Calculated properties

Q: What does TASK give for interstitial O near the interface of amorphous HfO2 on amorphous In2O3 (1.4 Å into the amorphous In2O3 from interface 1, bonded to 2 In + 1 O at charge +2, bonded to 4 In at charge -2) (remark: one site in one model; a metastable level in HSE06; the glass itself may hold the carrier; its depth differs with its charge; the same calculation in HSE06 missed its lab check)?
A: The transition level above valence band of amorphous In2O3 (+1/0) is 0.15 eV.